At the r²SCAN+rVV10 level, the reaction Mo(cht)(CO)3 → Mo(cht)(CO)2* + CO* (Mo(cht)(CO)3 = tricarbonyl(cycloheptatriene)molybdenum) at a full inhibitor layer of ethanol (bound by EtOH → C2H5O* + ½ H2; 6.7 per nm²) on W(110) (clean surface) (1.48 nm² cell) (remark: not checked against measurements; a spectator ligand has slipped on or left its metal; other bonds change too; the inhibitors move aside, over an unknown barrier) shows an energy change of reaction from isolated reactants to adsorbed products of 0.66 eV.
According to transition-state theory on optB88-vdW//r²SCAN+rVV10, the reaction C2H5S* → C2H5* + S* at a full inhibitor layer of diethyl sulfide (bound by Et2S → C2H5S* + C2H5*; 2.5 per nm²) on Ru(0001) (clean surface) (1.57 nm² cell) (remark: r2SCAN+rVV10 missed its lab check on layers' densities and losses; with estimated vibrations) has an Arrhenius Ea,fwd at 250 °C of 0.48 eV, a log10(kf/s⁻¹) at 250 °C of 8.7 and a base-10 logarithm of the per-site forward rate in s⁻¹ at 250 °C, assuming no reverse reaction of 8.7.
At the transition-state theory on r²SCAN+rVV10 level, the reaction Ru(acac)(CO)2* + H2 → RuH(CO)2* + Hacac on TiN(111), with a full layer of O in the places of the next N, and H on one O in three, carrying the product of O-H* + Ru(acac)2(CO)2 → O-Ru(acac)(CO)2* + Hacac (1.62 nm² cell, gas at 10 Pa) (remark: not checked against measurements; the precursor's own reaction is doubtful) shows an Arrhenius Ea of the reaction from the adsorbed state at 250 °C of 1.14 eV, a log10 of the prefactor of the reaction from the adsorbed state in s⁻¹ at 250 °C of 10.2, a log10 of the first-order rate constant for reaction of the adsorbed species, in s⁻¹, at 250 °C of -0.8, a log10(k_−1/s⁻¹) for the reverse step at 250 °C of 8.6 and a log10 of the reactive uptake coefficient at 250 °C of -13.7.
At the transition-state theory on rev-vdW-DF2//r²SCAN+rVV10 level, the reaction O-[C3H9Si]* + AlHMe2 → O-AlHMe* + [C3H9Si]Me (AlHMe2 = hydridodimethylaluminium) at a full inhibitor layer of (dimethylamino)trimethylsilane (bound by SiMe3(NMe2) + H* → SiC3H9* + C2H7N; 0.7 per nm²) on methylated amorphous SiO2 with 2.8 × 10¹⁴ Si-CH3/cm² and 1.4 × 10¹⁴ OH/cm² (SiOCH model) (1.45 nm² cell, gas at 10 Pa) (remark: not checked against measurements; one patch of a glass that a learned potential made; the slab may have a lower form; with estimated vibrations) shows a log10 of the first-order rate constant for reaction of the adsorbed species, in s⁻¹, at 250 °C of -1.4.
According to transition-state theory on optB88-vdW//r²SCAN+rVV10, the reaction O-H* + Y(MeCp)3 → O-Y(MeCp)2* + MeCpH (Y(MeCp)3 = tris(methylcyclopentadienyl)yttrium) at a full inhibitor layer of butanethiol (bound by BuSH + OH* → C4H9S* + H2O; 3.3 per nm²), less one molecule per cell, on amorphous HfO2 with 6.7 OH per 100 Å² of surface (1.19 nm² cell, gas at 10 Pa) (remark: not checked against measurements; an unconfirmed saddle; one patch of a glass that a learned potential made; the separated products may be too high; with estimated vibrations) has a common logarithm of the net per-site reaction rate in s⁻¹ at 150 °C, competition from other reactions ignored of 3.6, a common logarithm of the net per-site reaction rate in s⁻¹ at 250 °C, competition from other reactions ignored of 4.1 and a common logarithm of the net per-site reaction rate in s⁻¹ at 350 °C, competition from other reactions ignored of 4.0.
At the transition-state theory on optB88-vdW//r²SCAN+rVV10 level, the reaction Ru(EtCp)2 → C14H17Ru* + H* (by C-H scission; Ru(EtCp)2 = bis(ethylcyclopentadienyl)ruthenium) at a full inhibitor layer of p-toluidine (bound by toluidine → C7H8N* + ½ H2; 4.0 per nm²), less one molecule per cell, on Cu(111) (clean surface) (1.48 nm² cell, gas at 10 Pa) (remark: not checked against measurements; an unconfirmed saddle; the inhibitors move aside, over an unknown barrier; with estimated vibrations) shows an Arrhenius Ea of the reaction from the adsorbed state at 250 °C of 0.92 eV, a log10 of the first-order rate constant for reaction of the adsorbed species, in s⁻¹, at 250 °C of 5.0, a log10(k_−1/s⁻¹) for the reverse step at 250 °C of 8.5 and a log10 of the reactive uptake coefficient at 250 °C of -4.5.